ZnInGaS$_{4}$ (I$\bar{4}$) (on the lattice of ZnInGaSe4) was studied in DFT (PBEsol), where its static dielectric constant equals 10.

AlB2-type niobium diboride (P6/mmm) (+1.6% biaxial strain in the (10-10) plane) was studied in PET-OMAD-S (machine-learned potential), where its energy relative to the unstrained cell equals 7.519 meV/atom and its mean in-plane stress, positive in tension equals 8.102 GPa.